Q: What does r²SCAN+U give for monoclinic Sr$_7$Mn$_4$O$_{15}$ [P2$_1$/c] (remark: without LO-TO splitting)?
A: The maximum zone-center phonon frequency (no LO-TO splitting) is 816 1/cm.

Q: What does r²SCAN+U give for monoclinic BaCr(PO$_4$)$_2$ [C2/m] (at 300 K)?
A: The cubic anharmonic force as a percentage of the harmonic force at classical thermal displacements is 14, the 4ph percentage of the scattering rate of heat-carrying modes is 12 and the Wigner coherence term as a percentage of total κ$_L$ is 8.

Task: estimate the HSE06 + SOC result for n-type conduction in Ni3Ti-type HfPd$_3$.
Answer: Seebeck coefficient (1e+18 cm⁻³ doping, 900 K) 6 uV/K, Seebeck coefficient (1e+19 cm⁻³ doping, 900 K) 6 uV/K, Seebeck coefficient (1e+20 cm⁻³ doping, 900 K) 6 uV/K and Seebeck coefficient (1e+21 cm⁻³ doping, 900 K) 7 uV/K

Q: What does r²SCAN+rVV10 and r²SCAN give for orthorhombic Au$_3$NbTe$_2$Se$_2$ [Cmm2]?
A: The C11 is 65.5 GPa, the C12 is 25.6 GPa, the C13 is 20.0 GPa, the C22 is 61.3 GPa, the C23 is 18.6 GPa and the C33 is 65.2 GPa.